Calculated properties

According to DFT (r2SCAN), AgInAsCl (P3m1) has a unit-cell parameter a of 4.286 Å and a unit-cell edge length c of 7.062 Å.